{"compound": "single Ir adatom on 1 ML pseudomorphic Ir/Ru(0001)", "method": "r²SCAN+rVV10", "remark": "the added element's arrangement is assumed", "closest Ir separation at the energetically most favourable adsorption site [angstrom]": 2.46, "Δz from the clean surface's topmost atom, at the most stable binding site [angstrom]": 1.88, "Bader partial charge at the energetically preferred site [e]": -0.07, "absolute value of the Hirshfeld-projected spin moment on the adatom, most stable site [μB]": 0.92, "hcp-site energy referenced to the fcc site [eV]": -0.196}
{"compound": "Al_1 on Ir(111)", "method": "r²SCAN+rVV10", "closest Ir separation at the diffusion saddle point (lowest-barrier hop) [angstrom]": 2.38, "adatom z coordinate at the saddle point of the easiest hop, with the clean surface's topmost atom at z = 0 [angstrom]": 1.93, "q_Bader(TS), lowest-barrier hop [e]": 1.35, "abs(ms) of the adatom from Hirshfeld partitioning, saddle point of the lowest-barrier hop [μB]": 0.22}
{"compound": "Ru on Rh(111)-supported pseudomorphic bilayer Ir (one adatom)", "method": "PBEsol", "remark": "functionals disagree on its spin; the added element's arrangement is assumed", "closest Ir separation at the diffusion saddle point (lowest-barrier hop) [angstrom]": 2.37, "adatom z coordinate at the saddle point of the easiest hop, with the clean surface's topmost atom at z = 0 [angstrom]": 1.93, "q_Bader(TS), lowest-barrier hop [e]": 0.27, "abs(ms) of the adatom from Hirshfeld partitioning, saddle point of the lowest-barrier hop [μB]": 1.71}
{"compound": "single Cu adatom on Ta(110) with Ir in a quarter of its top layer", "method": "r²SCAN+rVV10", "remark": "the added element's arrangement is assumed", "closest Ir separation at the energetically most favourable adsorption site [angstrom]": 2.49, "Δz from the clean surface's topmost atom, at the most stable binding site [angstrom]": 1.69, "Bader partial charge at the energetically preferred site [e]": -0.30, "absolute value of the Hirshfeld-projected spin moment on the adatom, most stable site [μB]": 0.00}
{"compound": "a single Cu adatom on one layer of pseudomorphic Ir on Cu(111)", "method": "r²SCAN+rVV10", "remark": "the program warned about an electronic state; the added element's arrangement is assumed", "closest Ir separation at the diffusion saddle point (lowest-barrier hop) [angstrom]": 2.50, "adatom z coordinate at the saddle point of the easiest hop, with the clean surface's topmost atom at z = 0 [angstrom]": 2.07, "q_Bader(TS), lowest-barrier hop [e]": 0.35, "abs(ms) of the adatom from Hirshfeld partitioning, saddle point of the lowest-barrier hop [μB]": 0.00}